First-principles data

At the HSE06 hybrid DFT level, trigonal Ti3Ru4Ni2Al3 (P3m1, no. 156) shows a DOS within ~0.4 eV of EF of 0.387 states/eV per atom.

At the HSE06 hybrid DFT level, orthorhombic Mg2ZrTaN4 (Imma, no. 74) (Imma order with 62% unlike pairs) shows a DOS within ~0.4 eV of EF of 0.119 states/eV per atom.

At the AM05 level, tetragonal Li (I4/mmm, no. 139) shows a DOS within ~0.4 eV of EF of 0.486 states/eV per atom.

At the HSE06 hybrid DFT level, RuPtNi4Si6 (Pmm2) shows a DOS within ~0.4 eV of EF of 0.160 states/eV per atom.

According to PBEsol+D3(BJ), In3AsSb2 (P-3m1) (P3m1 order with 33% unlike pairs) (remark: doubtful: a label or description may not fit the structure that was computed) has a DOS within ~0.4 eV of EF of 0.545 states/eV per atom.

At the r2SCAN+D3(BJ) level, Hf4S4Se3Te (P3m1) shows a DOS within ~0.4 eV of EF of 0.184 states/eV per atom.

According to DFT (PBEsol), orthorhombic Mn2ZrCSi (Cmcm, no. 63) (spins alternating (100) planes) has a DOS within ~0.4 eV of EF of 0.862 states/eV per atom, a maximum local spin moment of 0.000 μ_B and an energy difference ΔE with respect to the ferromagnetically initialised state of 24.08 meV per Mn atom.

According to r2SCAN meta-GGA, rhombohedral TaWMoN3 (R3, no. 146) (-0.75% uniaxial strain along [0001]) has a DOS within ~0.4 eV of EF of 0.408 states/eV per atom, a strain-induced change in total energy of 1.278 meV per atom and a uniaxial stress (tension positive) of -5.129 GPa.

According to AM05, Au6Si2O7 (C2/m) (on the lattice of Ag6Si2O7) has a DOS within ~0.4 eV of EF of 0.173 states/eV per atom.

According to r2SCAN+D3(BJ), ReWS2Se2 (Pm) has a DOS within ~0.4 eV of EF of 0.156 states/eV per atom.

At the LAK level, trigonal Ge5Si10C (P3m1, no. 156) shows a DOS within ~0.4 eV of EF of 0.036 states/eV per atom.

According to mTASK, rhombohedral Zr7Cr6 (R-3m, no. 166) has a DOS within ~0.4 eV of EF of 1.064 states/eV per atom.

At the DFT (PBEsol) level, orthorhombic ordered SrMg0.25Zn0.75 (Cmmm, no. 65) shows a DOS within ~0.4 eV of EF of 0.740 states/eV per atom and a relative energy E_rel (reference: P4/mmm ordering) of -12.21 meV per atom.

According to r2SCAN meta-GGA, orthorhombic TaTi3Co12 (Immm, no. 71) (at 4.5 GPa) (remark: doubtful) has a DOS within ~0.4 eV of EF of 0.807 states/eV per atom, a spin polarization near the Fermi level of -66.84 % and a maximum local spin moment of 1.542 μ_B.

According to BEEF-vdW, orthorhombic Co2Ni2SnSi (Pmc2_1, no. 26) has a DOS within ~0.4 eV of EF of 0.883 states/eV per atom, a spin polarization near the Fermi level of -28.66 % and a maximum local spin moment of 0.511 μ_B.

At the rMS-RPBEl level, monoclinic Pt2S2SeTe (P2_1/m, no. 11) (at 0.5 GPa) shows a DOS within ~0.4 eV of EF of 0.207 states/eV per atom.